Q: What does HSE give for Al on Hf's site next to Si on Hf's site in monoclinic HfO2 (P21/c)?
A: The metastable transition level above valence band (-1/-2) is 5.43 eV and the metastable transition level below conduction band (-1/-2) is 0.26 eV.

Task: estimate the HSE result for the (110) face of stannite Cu2MnSnSe4 (top layer Cu2Se1.5 (out of Cu2Se2), then MnSnSe2, from the bulk band edges).
Answer: ionization energy 6.04 eV